First-principles data

diamond cubic Si, Sc_i center, charge +1, spin 1, about C3v symmetry, nucleus: Sc with 10 Si at 2.50 to 2.82 Å, part of the defect and with the most spin | HSE06 (remark: transition-metal guests' couplings missed their lab check; the ground state is unsure; the orbital term is left out, and may be large) | ⁴⁵Sc principal hyperfine coupling constant (smallest in magnitude): -12.7 MHz | intermediate-magnitude principal value of the ⁴⁵Sc hyperfine tensor: -12.7 MHz | largest-magnitude principal value of the ⁴⁵Sc hyperfine tensor: -24.6 MHz | ⁴⁵Sc hyperfine A_iso (core-polarization term): -38.1 MHz